GaPb3 [Fm-3m]; PET-OMat-S (machine-learned potential); volume per atom 29.6 Å^3/atom
cubic CsPbF3 [Pm-3m], -2% equibiaxial strain in (001); DFT-LDA; strain energy per atom 8.773 meV per atom; average in-plane normal stress (+ tensile, − compressive) -3.146 GPa